Calculations on Zn₄SiGeO₈ in F4̄3m, No. 216 with DD-r²SCANH yield a calculated electronic band gap of 5.2 eV.